DFT results

Q: What does r2SCAN give for interstitial potassium (K_i) diffusion in sinoite (disilicon dinitride oxide) (path: the lowest for long-range travel along one line, charge +1) (remark: not checked against measurements)?
A: The migration barrier at a hydrostatic volumetric strain of -1.5% is 0.916 eV, the migration barrier at a hydrostatic volumetric strain of +1.5% is 0.881 eV, the migration barrier E_m (ε_biaxial = -2%, (001) plane) is 0.967 eV, the migration barrier E_m (ε_biaxial = +2%, (001) plane) is 0.837 eV, the diffusion barrier under uniaxial [100] loading, strain -1% is 0.882 eV and the diffusion barrier under uniaxial [100] loading, strain +1% is 0.918 eV.

Task: estimate the DD-PBE0 on HSE06 geometries result for a pair made of titanium at the aluminum position and zinc at the aluminum position in w-aluminum nitride (charge +1, spin 1/2, about Cs symmetry, nucleus: Al with 4 N at 1.87 to 1.91 Å, 1.91 Å from the atom with the most spin) (remark: the isotropic part lacks core polarization).
Answer: ²⁷Al Fermi contact coupling A_iso -24.4 MHz and b(²⁷Al) = (A_∥ − A_iso)/2 1.28 MHz

Q: What does HSE06 give for a Si atom (bonded to 1 N at 1.76 Å and 3 Si at 2.35 to 2.47 Å; 1.3 Å from the defect's centre; 0.7 Å into the Si from the interface) at an O vacancy (charge 0; 0.5 Å into the amorphous Si2N2O from the interface) in a stack of Si2N2O/Si(001) stack (remark: one small model of the interface)?
A: The IAO partial charge on Si in the ground state is 0.38 e.

Task: estimate the HSE06 result for Zr on Ga's site next to interstitial O in beta-Ga2O3 in C2/m (in its lowest form at each charge) (remark: not checked against measurements).
Answer: P_min (q = -1, E_F at VBM), lowest principal value of the elastic dipole tensor P_ij (P > 0 for expansion) 17.5 eV, elastic dipole P_mid (intermediate eigenvalue, positive for outward expansion of the crystal), charge -1, E_F = VBM 23.3 eV and highest principal component of the elastic dipole tensor, P_max (charge state -1, Fermi level at the valence band maximum, positive for expansion of the host) 23.8 eV

Q: What does ωB97X-D3(BJ) give for the gas-phase Ga(C2H5)3···SiCl(CH3)3 adduct formed prior to ligand exchange to Ga(C2H5)2Cl and Si(CH2CH3)(CH3)3 (singlet)?
A: The Ga–C distance (bond broken in the reaction) is 1.99 Å, the MBO of the Ga–C bond that breaks in the reaction is 0.99, the Si–Cl distance (bond broken in the reaction) is 2.11 Å, the MBO of the Si–Cl bond that breaks in the reaction is 0.95, the Ga-Cl internuclear distance for the bond formed in going from reactants to products is 2.71 Å and the Ga-Cl MBO (bond formed on reaction) is 0.20.

Task: estimate the HSE06 result for vanadium at the zirconium position in baddeleyite (zirconia) (net spin 2 μB at charge -1 and 3 μB at charge -2).
Answer: configuration-coordinate difference ΔQ between the q = -1 and q = -2 equilibrium geometries 2.13 amu^½ Å and maximum atomic displacement between charge states -1 and -2 0.23 Å

Q: What does RPBE on rescaled rev-vdW-DF2 geometries give for N out-diffusion at the Ir(100) surface (1.7 N atoms/nm², from its most stable site 2.15 to 4.3 Å deep to that up to 2.15 Å deep) (remark: not checked against measurements; the real surface reconstructs, unlike this one; the saddle leads to a state with a displaced host atom; not the effective barrier, as the route passes a lower minimum that would trap the atom)?
A: The energy of the saddle point relative to the starting site, without zero-point energy is 1.48 eV.

Q: What does BEEF-vdW on rescaled rev-vdW-DF2 geometries give for Al-terminated NiAl(100) with one Al atom in the surface plane replaced by Sc (remark: the same calculation in rev-vdW-DF2 missed its lab check on pure metals; the clean slab may be magnetic)?
A: The substitution energy E_sub (Sc on the Al site, elemental solid reference states) is -0.79 eV.

Task: estimate the ωB97M-V//ωB97X-D3(BJ) result for the gas-phase abstraction Sc(Me-amd)3 + H → Sc(CH3NC(CH3)NCH2)(Me-amd)2 + H2 (Me-amd: N,N'-dimethylacetamidinate).
Answer: quantum tunnelling correction factor at 100 °C from the Eckart model for the highest transition state 1.5, quantum tunnelling correction factor at 200 °C from the Eckart model for the highest transition state 1.3, quantum tunnelling correction factor at 300 °C from the Eckart model for the highest transition state 1.2 and quantum tunnelling correction factor at 400 °C from the Eckart model for the highest transition state 1.1

Q: What does rev-vdW-DF2 give for the TS for inward diffusion of F at Rh(100) (1.7 F atoms/nm², between its most stable site on the surface and that 2.15 to 4.3 Å deep) (remark: the saddle leads to a state with a displaced host atom)?
A: The vertical position of F above the clean surface's outermost atoms is -2.56 Å, the distance from the fluorine atom to its nearest rhodium neighbor is 2.03 Å and the Bader charge on F is -0.64 e.

Task: estimate the LAK on r2SCAN geometries result for a Zn atom (bonded to 4 O at 1.89 to 2.09 Å) in amorphous phase of In-Ga-Zn-O with 1:1:2 cation stoichiometry (defect-free, quenched sample 7) (remark: such values missed their lab check; a learned potential made the glass).
Answer: ⁶⁷Zn C_Q 30.8 MHz

Task: estimate the HSE06 ΔSCF on r2SCAN geometries result for a pair made of nitrogen at the oxygen position and yttrium at the zirconium position in ordered Hf0.5Zr0.5O2 in Pc, no. 7 (polar orthorhombic phase, Hf and Zr in alternate (001) planes, charge 0, on the O site with 2 Hf at 2.04 to 2.13 Å and 1 Zr at 2.17 Å, atom: Y with 7 O at 2.16 to 2.99 Å and 1 N at 2.41 Å, part of the defect) (remark: such values missed their lab check, which had only other elements).
Answer: Y 3d core-level binding energy shift relative to substitutional Y on the Hf site in charge state -1 0.18 eV

Task: estimate the r2SCAN result for a Ga atom (bonded to 4 O; 2.47 Å from the defect) at an O vacancy holding two H (charge 0; as one H on metal and a hydroxyl; the missing O was bonded to 3 In; nearest metals In at 2.0 Å, In at 2.2 Å, In at 2.3 Å, Zn at 3.0 Å and In at 3.2 Å) in glassy InGaZnO4 (remark: not checked against measurements; a learned potential made the glass; includes a lasting rearrangement of the glass; with the core hole its sign may differ).
Answer: initial-state ΔBE(Ga 1s) vs. the Ga mean in the defect-free film 0.02 eV and defect-induced initial-state shift in the Ga 1s binding energy of the same atom 0.15 eV

Task: estimate the r2SCAN+rVV10 result for a surface N atom (bonded to 3 Ga, and to Al of the adsorbate; level with the adsorbate-free surface's top heavy atom; one of 2 alike) beside intact adsorbed AlCl3 on clean GaN(10-10) (coverage 1.01 per nm²) (remark: at best metastable, as a reacted form is lower).
Answer: shortest N-Ga bond distance 1.87 Å, longest N–Ga bond 1.98 Å and N–Al(ads) bond length 2.02 Å

Q: What does rev-vdW-DF2//r2SCAN+rVV10 give for the ligand transfer F* + SnCl4 → Cl* + SnFCl3, which hands Cl to a top Zn atom (originally bonded to 5 F) on ZnF2(110) (1.65 nm² cell) (remark: not checked against measurements; the product has a lower form)?
A: The reaction energy at infinite separation of both reactants and products is 0.56 eV and the desorption energy (E_des) of the gas-phase product is 1.80 eV.

Task: estimate the HSE06 on r2SCAN geometries result for an H atom (neighbours Ga at 1.71 Å (which has 4 O), In at 1.97 Å (5 O); nearest O at 2.44 and 2.53 Å) at an O vacancy holding one H (charge +1; as H on metal; the missing O was bonded to 3 In and 1 Ga; nearest metals Ga at 1.9 Å, In at 2.2 Å, In at 2.3 Å, In at 2.7 Å and Zn at 3.0 Å) in amorphous phase of In-Ga-Zn-O with 3:1:2 cation stoichiometry (remark: such values missed their lab check, which had only other elements; a learned potential made the glass; the sign means little, as η is near 1).
Answer: ²H quadrupolar coupling constant (C_Q) -0.040 MHz and electric-field-gradient (EFG) asymmetry η 0.96